Crystal	Space group	System	Theory	Remark	Result
α-quartz SiO2(0001) bearing 9.7 nm⁻² geminal silanols, OH-to-Cl exchanged at 6.3 nm⁻²	-	one impact of a neutral 50 eV Ar atom, incident normal to the surface, aimed at a point 0.1 Å from the highest Si atom, on a line 1.97 Å from Cl 2.7 Å above the top and 1.32 Å from H 1.7 Å above the top, slab at 0 K, depths below the host's highest atom, with negative values above it	r2SCAN molecular dynamics	the total energy wasn't well conserved; one trajectory, not a mean	kinetic energy (KE) of the bombarding particle after 0.8 fs 50.01 eV; kinetic energy (KE) of the bombarding particle after 5 fs 49.92 eV; kinetic energy (KE) of the bombarding particle after 9.2 fs 49.47 eV; kinetic energy (KE) of the bombarding particle after 13.4 fs 48.07 eV; kinetic energy (KE) of the bombarding particle after 17.7 fs 46.08 eV; kinetic energy (KE) of the bombarding particle after 22.1 fs 45.49 eV
diffusion of Mg along the coincidence interface between Al(111) and Ti-terminated TiN(111)	-	coincidence-site match of 13:12 surface cells, θ = 16.1°, TiN strain -1.7%, -1.7%	RPBE	the same calculation in r2SCAN missed its lab check; an idealized interface	substitutional magnesium energy relative to the most stable magnesium state there 0.00 eV; energy of the Mg–vacancy complex on Al sites above the most stable Mg configuration there 0.40 eV
Si dangling bond back-bonded to three O atoms near the interface of SiO2 on Si0.75Ge0.25(110) strained to Si	-	4.3 Å into the amorphous SiO2 from interface 2, total charge 0, reaction: Si• + HCl → Si-Cl + H	HSE06	one path at one site in one model; an end point may not be fully relaxed; not checked against measurements	reaction energy, ΔE -0.87 eV
α-alumina	R-3c	technetium at the aluminum position, q = -1, S = 1/2, approximately C3 symmetry	HSE06	-	net unpaired spin on all aluminum atoms combined 0.02 electrons; net unpaired spin on all oxygen atoms combined 0.16 electrons; net unpaired spin on all technetium atoms combined 0.82 electrons
perovskite-phase CaTiO3 with Na occupying 4 of the Ca sites and Nb occupying 4 of the Ti sites in 8 formula units	-	SG P1, 1 SQS cell, unstressed, pc axes a ≤ b ≤ c	LDA	not checked against measurements; the perovskite cell's tilts and polarity may come from its cation order; the cell is polar, so this may be a frozen ferroelectric's response; includes local shifts around the defects	polarization estimated from nominal ionic charges 9.6 μC cm⁻²
amorphous Ga-Zn-O with Ga:Zn = 2:1	-	O atom (bonded to 2 Ga and 1 Zn at 1.80 to 1.97 Å), non-defective cell, melt-quench realization 4	HSE06 on r2SCAN geometries	such values missed their lab check; a learned potential made the glass	¹⁷O quadrupolar coupling constant C_Q 5.40 MHz
H-covered Ge(110) with one adatom bound to each topmost Ge	-	etch step (*Ge)(*GeH)2GeF + HF(g) + HF(g) → (*GeH)2GeF2 + *GeH + HF(g) (HF breaking the Ge-Ge back bond, with a second HF as the proton's relay), simulation cell of 1.36 nm²	transition-state theory on rev-vdW-DF2//r2SCAN+rVV10	r2SCAN+rVV10 missed its lab check on barriers; the relay never takes the proton	log10 of the rate constant in s⁻¹ for reaction from the adsorbed state at 25 °C -15.6; log10 of the rate constant in s⁻¹ for reaction from the adsorbed state at 250 °C -3.7; log10 of the rate constant in s⁻¹ for reaction from the adsorbed state at 600 °C 2.7
surface reaction SiH2Cl2_ad → SiH2Cl_ad + Cl_ad on Si-terminated TaSi2(10-12) in the presence of 17.7 coadsorbed Ta per nm²	-	in-plane cell area 1.53 nm²	harmonic transition-state theory on optB88-vdW//rev-vdW-DF2	the same calculation in rev-vdW-DF2 missed its lab check on clean surfaces' barriers; the surface itself rearranges; an adsorbed state may be short-lived; it may split as it lands; the layer has a lower arrangement that the search missed; further bonds break past the saddle	lg(k_fwd/s⁻¹) at 200 °C 12.7; lg(k_fwd/s⁻¹) at 300 °C 12.7; lg(k_fwd/s⁻¹) at 400 °C 12.7
hexagonal germanium dioxide	-	hafnium at the germanium position neighboring hydrogen at an interstitial site, charge 0, spin 1/2, about C1 symmetry, nucleus: H with 1 O at 0.98 Å, part of the defect, 2.73 Å from the atom with the most spin	HSE06	this charge is never the stable one	isotropic component of the ¹H hyperfine tensor 16.6 MHz; ¹H dipolar hyperfine coupling T (A∥ = a_iso + 2T) 8.27 MHz; atomic spin population (Voronoi partitioning) 0.017 electrons; s contribution to the site's PAW-sphere spin magnetisation 0.004 electrons; atomic p spin population ρp (PAW sphere) 0.002 electrons
amorphous In-Ga-Zn oxide (In:Ga:Zn = 4:1:1)	-	O atom (bonded to 4 In at 2.15 to 2.25 Å), defect-free, quenched sample 7	r2SCAN	such values missed their lab check; a learned potential made the glass	¹⁷O quadrupolar coupling constant C_Q 2.65 MHz; EFG tensor asymmetry 0.67
bare β-Si3N4(0001)	-	C atom (in C2H6N; bonded to 3 H and N; 2.3 Å above the adsorbate-free surface's top heavy atom) of reacted Ti(NMe2)4 (split into C6H18N3Ti (on N and Si) and C2H6N (on Si)), coverage 0.67 per nm²	HSE06 ΔSCF on r2SCAN+rVV10 geometries	its lab check passed, but had no case like this; the surface is metastable, as it has a lower form; other products may be lower	C 1s core ionization energy (relative to the vacuum level of the surface with no adsorbate, calibrated using one experimental peak) 291.01 eV
fluorinated bixbyite In2O3(111), with 3.4 bridging F per nm²	-	recoil ejection of O from the surface, kick 50° from the outward normal at a random open azimuth to the O atom, which has 3 O-In bonds to the surface and lies 0.63 Å below the highest atom, 1.78 nm² cell at 0 K	RPBE on r2SCAN geometries	not checked against measurements	energy cost of removing a neutral oxygen atom with all atomic positions fixed 5.55 eV